cubic AlFeMnTa (F-43m)
functional: DFT-r2SCAN
minimum Mn–Al interatomic distance: 2.65 Å
minimum Ta–Fe interatomic distance: 2.65 Å
minimum Ta–Mn interatomic distance: 2.65 Å

trigonal Br<sub>6</sub>CrKSr (P-31c)
functional: r2SCAN+U+rVV10
average electron effective mass: 20.00 m_e

ScIn(BO3)2 (R-3)
functional: DFT-r2SCAN
bulk modulus: 175 GPa

MnInSn2Se5 (Cmc21)
functional: r2SCAN+rVV10
total DOS at the Fermi energy calculated with SOC: 0.15 per eV per atom

Ba3Sr4Mg (P4/mmm)
functional: DFT-r2SCAN
ρλ along the worst axis: 118 ×10⁻¹⁶ Ω m²
degree of transport spin polarisation: 14 %

orthorhombic AgRaTe<sub>3</sub>Y (Cmcm)
functional: r2SCAN+rVV10
Ag 4d orbital occupancy per atom: 9.9
mean energy of the filled silver 4d states measured from the valence band edge: -4.32 eV
Y 4d orbital occupancy per atom: 1.9
Te 5s orbital occupancy per atom: 1.8
mean energy of the filled tellurium 5s states measured from the valence band edge: -10.71 eV
Te 5p orbital occupancy per atom: 4.9

triclinic C<sub>16</sub>H<sub>12</sub>BrNO<sub>3</sub> (P-1)
functional: r2SCAN+rVV10
mean C Bader volume: 9.7 Å³
mean H Bader volume: 5.7 Å³
mean O Bader volume: 16.9 Å³
mean N Bader volume: 14.4 Å³
mean Br Bader volume: 35.8 Å³

Y2RhIrZn (Imm2)
functional: DFT-r2SCAN
imaginary part of the interband dielectric function at 0.5 eV: 32
imaginary part of the interband dielectric function at 0.75 eV: 38
imaginary part of the interband dielectric function at 1 eV: 37
imaginary part of the interband dielectric function at 1.25 eV: 21
imaginary part of the interband dielectric function at 1.5 eV: 16
imaginary part of the interband dielectric function at 2 eV: 14